Simulation summary

crystal & system & functional & remark & result \\
\hline
Y,Mo-codoped polar orthorhombic ZrO2 (Pca2₁) with 6.25% Y and 3.12% Mo on the cation sites & zero stress, single Zr29Y2MoO64 SQS, homogeneous polarization switching via the tetragonal phase & HSE06 on r²SCAN+rVV10 geometries & not checked against measurements & switching barrier Eb 23.1 meV per formula unit \\
Ca and Ti co-doped wurtzite AlN (8.33% and 8.33% of cation sites, respectively) & (0001) layer, -3% biaxial strain, one quasi-random Al40Ca4Ti4N48 structure, lowest polarization-inversion path found with no constraint on the path, 48 formula units & LDA & not checked against measurements & switching barrier Eb 90.7 meV per formula unit \\
polar orthorhombic (Pca21) Hf0.5Zr0.5O2 with Be on 3.12% of the cation sites and compensating vacancies on 1.56% of the O sites & (001) film at -2% biaxial strain, one quasi-random Zr16Hf15BeO63 cell, uniform polarization reversal with oxygen crossing the cation planes, through Pbcm & PBEsol & not checked against measurements & switching barrier Eb 120.5 meV per formula unit; relative energy of the reversed state (initial state = 0, dopants not redistributed) 4.6 meV per formula unit; half of the polarisation reversal 2P_s along the c-axis 65.1 μC/cm² \\
La,Ta-codoped polar orthorhombic ZrO2 (Pca2₁) with 6.25% La and 6.25% Ta on the cation sites & (001) epitaxial film, biaxial strain of -2%, alloy modelled by one Zr28La2Ta2O64 SQS, spatially uniform switching by oxygen transit through the metal planes, via Pbcm & r²SCAN+rVV10 & not checked against measurements & switching barrier Eb 104.3 meV per formula unit; relative energy of the reversed state (initial state = 0, dopants not redistributed) -0.1 meV per formula unit; half of the polarisation reversal 2P_s along the c-axis 66.2 μC/cm² \\
Tb-doped polar orthorhombic ZrO2 (Pca2₁) with Tb on 6.25% of cation sites and charge-compensating vacancies on 1.56% of O sites & fully relaxed, one Zr30Tb2O63 SQS, lowest unconstrained polarization switching pathway found for 32 f.u. & LDA & not checked against measurements & switching barrier Eb 14.6 meV per formula unit \\
Ca and Ti co-doped wurtzite AlN (16.7% and 16.7% of cation sites, respectively) & (0001) layer, -1% biaxial strain, one quasi-random Al32Ca8Ti8N48 structure, lowest polarization-inversion path found with no constraint on the path, 48 formula units & r²SCAN & not checked against measurements & switching barrier Eb 54.4 meV per formula unit \\
w-BeO & stress-free, lowest unconstrained path found for polarization reversal in 48 formula units & HSE06 on r²SCAN+rVV10 geometries & not checked against measurements & switching barrier Eb 56.6 meV per formula unit \\
Li and P co-doped wurtzite GaN (4.17% and 4.17% of cation sites, respectively) & fully relaxed, one Ga44Li2P2N48 SQS, lowest unconstrained polarization switching pathway found for 48 f.u. & r²SCAN+rVV10 & not checked against measurements & switching barrier Eb 116.3 meV per formula unit \\